DFT results

Na2SiS3 (space group Cmc2_1) by DFT-PBEsol -> formation energy -1.01 eV/atom
Mg2Pb3S5 (space group R-3m) by rev-vdW-DF2 (remark: doubtful: it includes the strain energy of another functional's geometry) -> formation energy -0.98 eV/atom
HfTaAl2 (space group P4/mmm) by PET-OMat-S (machine-learned potential) -> formation energy -0.27 eV/atom
Cd4S2SeTe (space group P-4m2) by PBEsol+D3(BJ) (remark: doubtful: it includes the strain energy of another functional's geometry) -> formation energy -0.48 eV/atom